| Crystal | Symmetry | Case | lab value | Theory | Calculated band-gap energy [eV] |
|---|---|---|---|---|---|
| rhombohedral NaBiO2 | No. 166 | - | - | HSE06@PBE | 1.17 |
| ZrSi3C2Ge2 | R3m | at 12 GPa | - | DFT (PBE) | 0.00 |
| moganite (silica) | No. 15 | uniaxially strained by +2% along [001], zero transverse strain | unstrained SiO2 (amorphous, fused silica): band gap = 9.0 eV (298 K) | HSE06@PBE | 7.69 |
| tetragonal AgO4I | No. 121 | biaxially strained by +1% in the (001) plane | unstrained AgO4I (I41/a): band gap = 1.69 eV (direct) | vdW-DF-C09 | 0.00 |
| Ge2NBr | - | sheet | - | hybrid DFT (HSE06) | 1.26 |
| WMo2SnTe8 | - | sheet | - | rev-vdW-DF2 | 0.00 |
| Ge3SSe5 | P3m1 | - | - | DFT (r2SCAN) | 0.00 |
| hexagonal TiCd2 | No. 194 | - | - | DFT (PBE) | 0.00 |
| orthorhombic thallium chloride | No. 63 | - | TlCl (Pm-3m): band gap = 3.22 eV (indirect) | RPBE | 2.39 |
| Sn2PtS4Se2 | - | sheet, in-plane strain: +1.6%, biaxial | - | HSE06@PBE | 2.20 |
| InGaZnO4 | R3m | - | InGaZnO4 (phase not stated): band gap = 3.4 eV | PW91 | 1.29 |
| tetragonal ordered CsCl0.5Br0.5 | No. 123 | - | - | DFT (PBEsol) | 4.71 |
| ideal β-cristobalite GeO2 | Fd-3m | +2% biaxial strain in the (110) plane | unstrained GeO2 (rutile, P42/mnm): band gap = 4.6 eV | HSE06@PBE | 3.95 |
| rorisite (CaFCl) | P4/nmm | - | - | r2SCAN+D3(BJ) | 6.28 |
| monoclinic TaWC2 | No. 12 | - | - | DFT (r2SCAN) | 0.00 |
| rhombohedral In3ScO6 | No. 146 | - | - | DFT (PBE) | 1.99 |